Simulation summary

Within r2SCAN+SOC, Cr3CoIr12 (P4/mmm) is found to have a magnetic anisotropy constant of -4.80 MJ/m³, a magnetic anisotropy energy of -1.6 meV per magnetic atom and a spin magnetisation of 0.08 T.
CaNiIn2 (Cmcm) was studied in DFT (r2SCAN), where its resistivity times mean free path along worst axis equals 21.2 ×10⁻¹⁶ Ω m².